Compound & Space group & Functional & Result \\
\hline
Mg3VO4 & P2/c & r2SCAN+U & theoretical band gap volume deformation potential -6.83 eV; dE_g/dP 39.9 meV per GPa; theoretical volume deformation potential of the minimum direct band gap -6.83 eV; relative gain in the moments on expanding the lattice by 1% in volume 0.19 % \\
Ca1 F2 H6 Sr3 & #216 & r²SCAN & theoretical band gap volume deformation potential 1.75 eV; dE_g/dP -37.6 meV per GPa; theoretical volume deformation potential of the minimum direct band gap 1.75 eV \\
Ag3 O4 V1 & #18 & r²SCAN & theoretical band gap volume deformation potential -1.64 eV; dE_g/dP 22.7 meV per GPa; theoretical volume deformation potential of the minimum direct band gap -1.69 eV \\
galena (PbS) & Fm-3m & r2SCAN+rVV10 & theoretical band gap volume deformation potential 3.86 eV; dE_g/dP -63.7 meV per GPa; theoretical volume deformation potential of the minimum direct band gap 3.86 eV \\